{"formula": "ordered Si0.3Ge0.7", "sg": "R3m, rhombohedral", "case": "biaxially strained by -1% in the (0001) plane", "xc": "r2SCAN", "remark": "without LO-TO splitting", "top optical phonon [cm⁻¹]": 488}
{"formula": "Cu4Sb", "sg": "I4/m, tetragonal", "xc": "HSE12", "remark": "without LO-TO splitting", "top optical phonon [cm⁻¹]": 174}
{"formula": "RbAlC2O6", "sg": "R-3, rhombohedral", "xc": "HSE06", "elastic constant C33 [GPa]": 63.79, "elastic constant C44 [GPa]": 18.66, "Poisson's ratio (Hill average)": 0.262, "longitudinal speed of sound in a polycrystal [km/s]": 5.960, "transverse speed of sound in a polycrystal [km/s]": 3.383, "elastic Debye temperature [K]": 485.1}
{"formula": "Pb2ScNbO6", "sg": "P4/mmm", "xc": "r2SCAN", "lowest optical phonon at the zone centre (negative if imaginary) [cm⁻¹]": -212.9}
{"formula": "Zn2GeSiP4", "sg": "I-42m, tetragonal", "xc": "optB88-vdW", "remark": "doubtful: it includes the strain energy of another functional's geometry", "energy of formation [eV per atom]": -0.25}
{"formula": "InGa2PSb2", "sg": "P3m1, trigonal", "xc": "PBEsol", "remark": "metallic, and in good metals electrons carry most of the heat; the lattice part leaves out scattering by electrons, so may be too high", "lowest optical phonon at the zone centre (negative if imaginary) [cm⁻¹]": 32.15, "mean lattice thermal conductivity at 300 K [W/(m K)]": 5.986, "lattice thermal conductivity across the c axis at 300 K [W/(m K)]": 6.654, "mean lattice thermal conductivity at 300 K with a single isotope of each element [W/(m K)]": 6.027}
{"formula": "BaTaO3", "sg": "Pm-3m", "xc": "r2SCAN", "density of states within about 0.4 eV of the Fermi level [states/eV per atom]": 0.236, "shear modulus (Hill average) [GPa]": 99.66, "Young's modulus (Hill average) [GPa]": 255.7, "elastic constant C11 [GPa]": 373.8, "elastic constant C12 [GPa]": 107.4, "elastic constant C44 [GPa]": 81.97}
{"formula": "B4P3N", "sg": "Imm2, orthorhombic", "case": "biaxially strained by +3% in the (010) plane", "xc": "r2SCAN+rVV10", "remark": "without LO-TO splitting", "top optical phonon [cm⁻¹]": 1030}
{"formula": "CsAgSn2O3", "sg": "C2, monoclinic", "xc": "r2SCAN", "mean distance from the Ag site to its 6 nearest neighbours [Å]": 2.760}
{"formula": "ordered Mg0.5Zn0.5Te", "sg": "P-4m2, tetragonal", "xc": "PBEsol", "highest zone-centre vibration of the computed cell [cm⁻¹]": 273.8, "energy of mixing from ZnTe and MgTe in the F-43m structure [meV/atom]": 19.21}
{"formula": "CsSiH2", "sg": "C2, monoclinic", "xc": "r2SCAN+D4", "static permittivity": 5.4}
{"formula": "Ag2NaInI4", "sg": "P2/m", "xc": "PBEsol", "elastic Debye temperature [K]": 126.7}